We ran GGA-PBE on Cd3Hg3Be2Zn4S12 (Cm) and found that its energy of formation is -0.59 eV/atom.
We ran r2SCAN meta-GGA on Al2 Cd3 Hg1 Pd2 (#6) (remark: doubtful: it includes the strain energy of another functional's geometry) and found that its energy of formation is -0.23 eV/atom.
When a freestanding sheet of rhombohedral MoS2 (1 monolayer) is calculated with DFT-LDA (remark: doubtful: it includes the strain energy of another functional's geometry), the energy of formation is -1.06 eV/atom.
We ran r2SCAN meta-GGA on Cd2HgSTe2 (Imm2) and found that its energy of formation is -0.45 eV/atom.
When Mo1 Re1 S4 (#6) is calculated with PET-OMat-S (machine-learned potential) (remark: doubtful: it includes the strain energy of another functional's geometry), the energy of formation is -0.59 eV/atom.
When PtPdSi2 (P21/m) is calculated with PET-MAD-S 1.6 (machine-learned potential), the energy of formation is -0.61 eV/atom.
We ran PET-OMat-S (machine-learned potential) on Cl8 Cs4 Hg1 Zn1 (#6) and found that its energy of formation is -1.73 eV/atom.
When As4 Ge1 Si1 Zn2 (#82) is calculated with GGA-PBEsol, the energy of formation is -0.15 eV/atom.
When a freestanding sheet of Fe1 Se1 (#129) (1 monolayer) is calculated with PET-OMat-S (machine-learned potential) (remark: doubtful: it includes the strain energy of another functional's geometry), the energy of formation is -0.28 eV/atom.
When Nb2 O5 (#8) is calculated with GGA-PBE (remark: doubtful: it includes the strain energy of another functional's geometry), the energy of formation is -2.54 eV/atom. When Nb2 O5 (monoclinic) is measured, the formation enthalpy is -1897 kJ/mol (298 K).
We ran MACE-MPA-0 (machine-learned potential) on H6 K1 Rb2 Sc1 (#225) and found that its energy of formation is -0.32 eV/atom.
When IrRh2Sn (I4/mmm) is calculated with PET-MAD-S 1.6 (machine-learned potential), the energy of formation is -0.16 eV/atom.